Computed values

Crystal	Space group	Case	Theory	Remark	Result
Ba$_{2}$Au$_{2}$Sn	Immm, orthorhombic	-1.5% biaxial strain parallel to (100)	MACE-MPA-0 (machine-learned potential)	-	energy relative to the unstrained cell 2.449 meV/atom; mean in-plane stress, positive in tension -0.848 GPa
BeHg$_{3}$S$_{4}$	I-42m, tetragonal	+1% biaxial strain parallel to (001)	r2SCAN meta-GGA	-	energy relative to the unstrained cell 0.894 meV/atom; mean in-plane stress, positive in tension 0.634 GPa
MgZnO$_{2}$	P4/mmm, tetragonal	uniaxial strain ε = +1% along [110]	DFT (PBEsol)	-	energy relative to the unstrained cell 0.451 meV/atom; uniaxial stress, positive in tension 1.858 GPa
Na$_{4}$AuIBrCl	P2/m, monoclinic	uniaxial strain ε = -1.6% along [001]	DFT (PBEsol)	-	energy relative to the unstrained cell 0.539 meV/atom; uniaxial stress, positive in tension -0.401 GPa
AlBNP	Pmm2, orthorhombic	-2% biaxial strain parallel to (010)	r2SCAN meta-GGA	doubtful	energy relative to the unstrained cell 6.847 meV/atom
InGaZnO$_{4}$	R3m, rhombohedral	+2% biaxial strain parallel to (0001)	vdW-DF-C09	-	energy relative to the unstrained cell 7.165 meV/atom; mean in-plane stress, positive in tension 4.540 GPa
Ba$_{2}$TlTaO$_{6}$	Fm-3m, cubic	uniaxial strain ε = +0.8% along [001]	r2SCAN meta-GGA	-	energy relative to the unstrained cell 0.509 meV/atom; uniaxial stress, positive in tension 1.347 GPa
zinc-blende BP	F-43m	+1.5% shear strain between [001] and [110]	GFN1-xTB (tight binding)	-	energy relative to the unstrained cell 1.330 meV/atom; shear stress 2.384 GPa
Zr4P2Se3S	Pm	-2.25% uniaxial strain along [100], other dimensions held	HSE06+D3(BJ)	-	energy relative to the unstrained cell 5.896 meV/atom; uniaxial stress, positive in tension -4.152 GPa
AgAlO2	P63/mmc	+2% biaxial strain in the (0001) plane	r2SCAN meta-GGA	-	energy relative to the unstrained cell 9.794 meV/atom; mean in-plane stress, positive in tension 7.137 GPa
Cs$_{2}$GeF$_{2}$Cl$_{4}$	I4/mmm, tetragonal	+3% (001) biaxial strain, out-of-plane dimension fixed	DFT (PBEsol)	-	energy relative to the unstrained cell 2.891 meV/atom; mean in-plane stress, positive in tension 0.512 GPa
MgZn$_{4}$S$_{3}$Te$_{2}$	Imm2, orthorhombic	uniaxial strain ε = -2% along [100]	DFT (PBEsol)	-	energy relative to the unstrained cell 2.263 meV/atom; uniaxial stress, positive in tension -1.575 GPa
pyrite PtN$_{2}$	-	uniaxial strain ε = -0.75% along [001]	DFT (PBEsol)	-	energy relative to the unstrained cell 1.247 meV/atom; uniaxial stress, positive in tension -5.843 GPa
cubic BaSi$_{2}$	-	+2% biaxial strain parallel to (111)	MACE-MPA-0 (machine-learned potential)	-	energy relative to the unstrained cell 6.559 meV/atom; mean in-plane stress, positive in tension 1.990 GPa
antifluorite Li$_{2}$Te	Fm-3m, cubic	-0.5% biaxial strain parallel to (001)	PBEsol+D3(BJ)	-	energy relative to the unstrained cell 0.196 meV/atom; mean in-plane stress, positive in tension -0.285 GPa
GaAl3N3As	P3m1	-2.4% biaxial strain in the (0001) plane	r2SCAN meta-GGA	doubtful	energy relative to the unstrained cell 12.06 meV/atom